Calculated properties

formula  space group  method  result
tetragonal Ca$_{2}$Rh$_{5}$SnSi$_{2}$  No. 127  r2SCAN  states at the Fermi level per eV per atom of its element (Ca 3d) 0.067; states at the Fermi level per eV per atom of its element (Rh 4d) 0.26; states at the Fermi level per eV per atom of its element (Sn 5s) 0.054; states at the Fermi level per eV per atom of its element (Sn 5p) 0.23; states at the Fermi level per eV per atom of its element (Si 3p) 0.10
Mg5AgGa4  P4/mmm  r2SCAN  states at the Fermi level per eV per atom of its element (Ag 4d) 0.030; states at the Fermi level per eV per atom of its element (Ga 4s) 0.11; states at the Fermi level per eV per atom of its element (Ga 4p) 0.44
CaZnSi  Pnma  r2SCAN  states at the Fermi level per eV per atom of its element (Ca 3d) 0.14; states at the Fermi level per eV per atom of its element (Zn 3d) 0.005; states at the Fermi level per eV per atom of its element (Si 3p) 0.14
tetragonal Ca$_{2}$InSi$_{2}$  No. 127  r2SCAN  states at the Fermi level per eV per atom of its element (Ca 3d) 0.29; states at the Fermi level per eV per atom of its element (In 5s) 0.069; states at the Fermi level per eV per atom of its element (In 5p) 0.24; states at the Fermi level per eV per atom of its element (Si 3p) 0.30